First-principles data

RhCo$_8$ (100) surface (I4/mmm, No. 139), 14.9 Å film by DFT-PBEsol → density of states within about 0.2 eV of the Fermi level 1.207 states/eV per atom, spin polarisation near the Fermi level -59.99 %, largest spin moment on one atom 1.907 μB
BaAg$_2$GaGe (100) surface (P4/nmm, No. 129), 9.1 Å film by HSEsol → density of states within about 0.2 eV of the Fermi level 0.496 states/eV per atom
IrPd8 (I4/mmm) by vdW-DF2 → density of states within about 0.2 eV of the Fermi level 2.020 states/eV per atom
Mg$_2$RuIn (0001) surface (P6$_3$/mmc, No. 194), 12.5 Å film by rev-vdW-DF2 → density of states within about 0.2 eV of the Fermi level 0.703 states/eV per atom
Ta$_2$W$_3$S$_{10}$ (Cm, No. 8), atomically thin sheet, 1 layer by HSE06+D3(BJ) → density of states within about 0.2 eV of the Fermi level 0.226 states/eV per atom
Zr$_3$IrNi$_2$Zn$_3$ (10$\bar{1}$0) surface (P$\bar{6}$2m, No. 189), 12.2 Å film by DFT-PBEsol → density of states within about 0.2 eV of the Fermi level 0.810 states/eV per atom
Sc$_4$ZrRu$_5$ (P4/mmm, No. 123) by hybrid DFT (HSE06) → density of states within about 0.2 eV of the Fermi level 0.439 states/eV per atom
Ru$_4$CoAl$_5$ (101) surface (P4/mmm, No. 123), 11.6 Å film by DFT (r2SCAN) → density of states within about 0.2 eV of the Fermi level 0.723 states/eV per atom
ordered Ta$_{0.5}$Nb$_{0.5}$W (P4/mmm, No. 123) by DFT (LDA) → density of states within about 0.2 eV of the Fermi level 0.687 states/eV per atom, mean Fermi velocity 6.643 10⁵ m/s
ScZrP$_2$ (110) surface (P4/mmm, No. 123), 7.9 Å film by LDA+SOC → density of states within about 0.2 eV of the Fermi level 0.303 states/eV per atom
Li2IrCl6 (R-3, #148) by optB86b-vdW → density of states within about 0.2 eV of the Fermi level 0.736 states/eV per atom, spin polarisation near the Fermi level -47.95 %, largest spin moment on one atom 0.538 μB
Ti2Nb3N5 (C2/m), (001) surface, 19.4 Å film by DFT (r2SCAN) → density of states within about 0.2 eV of the Fermi level 0.372 states/eV per atom
HfSeTe (C2/m), sheet, 2 layers by rVV10 → density of states within about 0.2 eV of the Fermi level 0.132 states/eV per atom
ordered Sr$_{0.375}$Ca$_{0.625}$ (11$\bar{2}$0) surface (R$\bar{3}$m, No. 166), 8.0 Å film by DFT-PBEsol (remark: doubtful) → density of states within about 0.2 eV of the Fermi level 1.374 states/eV per atom
TiTaSn (I4/mmm, No. 139) by TASK → density of states within about 0.2 eV of the Fermi level 0.493 states/eV per atom
Hf$_2$Zr$_2$VSe$_{10}$ (C2/m, No. 12), atomically thin sheet, 2 layers by rVV10 → density of states within about 0.2 eV of the Fermi level 0.351 states/eV per atom, spin polarisation near the Fermi level 79.32 %, largest spin moment on one atom 1.263 μB